First-principles data

compound	space group	case	method	remark	ionization potential (IP) [eV]
(001) RbAuCdS₂ surface	Pcca	film thickness 13.9 Å	r2SCAN meta-GGA	-	3.53
(100) high-temperature BaGeO₃ surface	-	film thickness 6.8 Å	r2SCAN meta-GGA	-	5.60
YI₃	-	neutral missing Y atom (VY) in a sheet, simulation box of 32 atoms	HSE06 hybrid DFT	doubtful	6.43
(010) MgCd₂ZnO₄ surface	C2/m	film thickness 7.9 Å	HISS	-	5.68
(010) Al₃PAs₂ surface	Imm2	film thickness 11.9 Å	WC	-	5.32
(112̄0) In₄GaAsSb₄ surface	R3m	film thickness 6.7 Å	HSE06 hybrid DFT	-	5.00
Ge₃S₂I₂	C2/m	free-standing 2D crystal, 1 monolayer	GAM	-	5.21
(010) SrZn₂F₆ surface	C2/m	film thickness 4.0 Å	DFT (PBEsol)	-	7.82